Simulation summary

Calculations on the (11-20) surface of EuGe2-type CaSi2 (P-3m1) (7.8 Å film) with PET-MAD-S 1.6 (machine-learned potential) yield a γ_surf of 0.78 J/m². Calculations on a 2D slab of PtSeTe (P3m1) (1 layer thick) with r2SCAN (remark: doubtful) yield an E_vac − E_VBM of 5.89 eV. With MACE-MPA-0 (machine-learned potential), we obtain for a neutral Ni vacancy in Ni3In (Pm-3m) (32-atom cell, Ni-rich) an energy of formation of 0.85 eV. With PBEsol, we obtain for Ni2Cu3(001) (C2/m) (12.0-Å-thick slab) (remark: doubtful: it includes the strain energy of another functional's geometry) a γ_surf of 2.64 J/m².